Simulation summary

Formula & Space group & System & Theory & Result \\
\hline
Ga3P2As & P3m1 & (11-20) surface, 3.9 Å film & vdW-DF-cx & E$_{vac}$ − E$_{CBM}$ 3.48 eV \\
W$_2$MoGeSi$_5$(010) slab & Cm & 6.8 Å film & DFT-PBEsol & surface energy γ 2.40 J/m² \\
WSiC$_2$ & P6$_3$mc & neutral interstitial silicon, 32-atom cell & DFT-PBE & N(E) within ~0.4 eV of E$_F$ 0.360 states/eV per atom \\
TiIrSi2 & P21/m & - & DFT-PBEsol & E$_{form}$ -0.67 eV atom⁻¹ \\
ordered Hf$_{0.5}$Zr$_{0.5}$O$_2$(010) slab & Pc & 10.5 Å film & PBE0@PBE & calculated band gap 6.56 eV \\
B4N3As & Pmm2 & Zn substituting for B (next to 3 N), 1 in 16 & DFT-r2SCAN & a-axis length 2.769 angstrom; b 5.687 angstrom; c-axis lattice parameter 4.020 angstrom; average distance from the dopant site to its 3 nearest neighbors 1.912 angstrom; relative change in volume per atom 3.587 % \\
B2 W$_{0.5}$Mo$_{0.5}$(110) slab & Pm$\bar{3}$m & 4.5 Å film & DFT-PBE & surface energy γ 2.88 J/m² \\
Ta$_2$Nb$_2$CN$_3$ & P3m1 & - & PET-OMat-S (machine-learned potential) & VRH shear modulus G 197.5 GPa; E$_{VRH}$ 489.9 GPa; elastic stiffness constant C$_{11}$ 561.4 GPa; elastic stiffness constant C$_{12}$ 169.5 GPa; elastic stiffness constant C$_{13}$ 164.1 GPa; elastic stiffness constant C$_{33}$ 725.4 GPa \\